First-principles data

formula	symmetry	theory	result
monoclinic In6GaBi2	C2/m	r2SCAN+rVV10	width of the hyperbolic region 0.00 eV; absorptive part ε2 of the interband dielectric function averaged from 800 to 2500 nm 87
La2Pd4GaAs3	P-4m2	r²SCAN	formation energy from the elements -1.01 eV atom⁻¹
trigonal K3PaGe2O8	P-3m1	r²SCAN	hole effective mass mh* in the (001) plane 14 m0; hole effective mass along c 17 m0
monoclinic Cs5NaCl6	C2/m	r2SCAN+rVV10 shifted to the HSE06 gap	refractive index n (λ → ∞) 1.59; electronic dielectric constant 2.53; real refractive index (589 nm) 1.61; long-wavelength Δn 0.001; birefringence at 589 nm 0.001; Vd 48